Computed values

## ordered Sn0.375Ge0.375Si0.25 (P3m1)
SCAN results
density of states N(E) averaged over approximately E_F ± 0.2 eV: 0.048 states/eV per atom

## HfN (hafnium nitride) (P63/mmc), uniaxial strain ∥ [0001]: +2.4%, transverse dimensions constant
DFT (PBE) results
remark: doubtful
average Fermi velocity: 4.986 10⁵ m/s

## ScBiAl2O6 (R3)
DFT-LDA results
heat of formation: -2.9 eV/atom

## WMoCu3Al3 (Pmm2)
DFT (PBE) results
density of states N(E) averaged over approximately E_F ± 0.2 eV: 0.520 states/eV per atom